[PBEsol] ordered Mg₀.₂₅Cd₀.₇₅F₂ in Pm-3m, No. 221 (remark: doubtful: the cell and its end members may not have kept one structure): enthalpy of mixing ΔH_mix from the Fm-3m end members CdF₂ and MgF₂ = 21.12 meV per atom
[CHGNet 0.3.0 (machine-learned potential)] ordered Mg₀.₅Cd₀.₅F₂ in P4/mmm, No. 123 (remark: doubtful: the cell and its end members may not have kept one structure): enthalpy of mixing ΔH_mix from the Fm-3m end members CdF₂ and MgF₂ = 42.39 meV per atom